Calculated properties

formula, symmetry, case, functional, remark, result
cubic MgZrIrTl, #216, -, DFT (r2SCAN), -, calculated lowest direct bandgap 1.268 eV
orthorhombic In₂AlAs₃, #44, -, B3LYP, -, calculated lowest direct bandgap 1.320 eV
trigonal NaTlAg₂Te₂, #164, -, WC, -, V/N 27.0 Å³ per atom
trigonal MgCdZnO₃, #156, -, DFT (PBEsol), -, average electron effective mass 0.16 m_0
monoclinic AuAlS₂, #13, +0.75% uniaxial strain along [001], PET-OMat-S+D3(BJ) (machine-learned potential), -, V/N 18.5 Å³ per atom
orthorhombic Mg₂OS, #59, -, DFT (r2SCAN), without LO-TO splitting, ω_max(Γ) 620 cm⁻¹
CdHg4SSeTe3, Cm, -, SevenNet-0 (machine-learned potential), -, Voigt–Reuss–Hill shear modulus 8.61 GPa; VRH Young's modulus 23.84 GPa; largest normal-mode wavenumber at the simulation cell's Brillouin-zone center 209.1 cm⁻¹; formation energy referenced to the Cm phases of Cd₅SSeTe₃ and Hg₅SSeTe₃ -8.319 meV per atom; polycrystalline Poisson's ratio ν (Hill average) 0.384; longitudinal acoustic velocity (polycrystalline average) 2.558 km s⁻¹
monoclinic In₄B₂N₄AsP, #8, -, DFT (PBEsol), -, V/N 14.4 Å³ per atom
tetragonal Cd₂HgZnS₄, #115, -, Stillinger-Weber (force field), -, wavenumber of the lowest-lying optical phonon at the Brillouin zone centre (negative if imaginary) 63.68 cm⁻¹
CaAuGe, P-6m2, on the lattice of BaAuGe, hybrid DFT (HSE06), -, density of electronic states g(E) within roughly 0.2 eV on either side of the Fermi level 0.404 states/eV per atom; mean Fermi velocity ⟨vF⟩ 7.695 10⁵ m/s
trigonal BaSr₂Te₃, #164, -, PBEsol+D3(BJ), doubtful: it includes the strain energy of another functional's geometry, ΔHf -1.74 eV atom⁻¹
Ti4AuSiN2, P-6m2, -, hybrid DFT (HSE06), -, V/N 12.6 Å³ per atom